Formula; Symmetry; Theory; Calculated energy gap including spin-orbit interaction [eV]; measured
Ge₂Sb₂Te₅ (GST225); Cm, no. 8; HSE06; 0.00; Ge2Sb2Te5 (hexagonal, P-3m1): optical gap 0.5 eV
InPtSb; P4/nmm, no. 129; HSE06; 0.00; -
InSr₃P; C2/m, no. 12; HSE06; 0.00; -
Yb₈Cl₁₇; C2/c, no. 15; r2SCAN; 0.00; -
Au₂CuCa₅; Pbam, no. 55; r2SCAN; 0.00; -
Sn₃Cu₄MgSr₂; P4̄m2, no. 115; r2SCAN; 0.00; -
Hf5CN4; I4/m; r2SCAN; 0.00; -
AuPd₆La; P4/mmm, no. 123; r2SCAN; 0.00; -
La₂Sb₂TeS; P4mm, no. 99; r²SCAN+rVV10; 0.00; -
Pt₃Rh; Pm3̄m, no. 221; r2SCAN; 0.00; -
SrPb2OsO6; P21/c; r2SCAN; 0.00; -
Sn₂CoCa; Cmcm, no. 63; r2SCAN; 0.00; -
PtSr₆Ba₃; R3̄m, no. 166; r2SCAN; 0.00; -
AuBaF; Cmcm, no. 63; HSE06; 0.15; -
HgGeSb2; I-42d; HSE06; 0.00; -
Sc6Sb2Te3Se; C2/m; HSE06; 0.00; -
Au₂Pt₄Pd₃; P3m1, no. 156; r2SCAN; 0.00; -
Ba2AgSn; Fm-3m; r2SCAN; 0.00; -
InZnIr; Pmmm, no. 47; r2SCAN; 0.00; -
Zn₄Pt₄Ba₃; I4̄3m, no. 217; r2SCAN; 0.00; -
Bi₂NiY₆; P6̄2m, no. 189; r²SCAN+rVV10; 0.00; -
AlAu₄Y₂Si₃; P4̄m2, no. 115; r2SCAN; 0.00; -
SnBi₂AgSe₅; Cmc2₁, no. 36; HSE06; 0.00; -
TaNbPd2; P4/mmm; r2SCAN; 0.00; -
CoBiS₂; R3̄m, no. 166; HSE06; 0.00; -
IrRhVMg; F4̄3m, no. 216; r2SCAN; 0.00; -
Pd₃Te₄; Fd3̄m, no. 227; r²SCAN+rVV10; 0.00; Pd1.5Te2 (alloy): band gap 0 eV (a metal, no gap)
Sn₂GaPd₄Ca; R3̄m, no. 166; r2SCAN; 0.00; -
Y₆Ge₃TeSe₂; C2/m, no. 12; HSE06; 0.00; -
Bi₂Pt₂Ca; P2₁/m, no. 11; r²SCAN+rVV10; 0.00; -
Ni₆CrSb; P4/mmm, no. 123; r2SCAN; 0.00; -
AmAuRaSe₃; Cmcm, no. 63; r²SCAN+rVV10; 0.00; -